{"formula": "Sr2TcO4", "sg": "I4/mmm", "case": "at 300 K", "xc": "r2SCAN", "frequency at which the normalised accumulated lattice thermal conductivity reaches 50% [cm⁻¹]": 78, "frequency at which the normalised accumulated lattice thermal conductivity reaches 90% [cm⁻¹]": 405}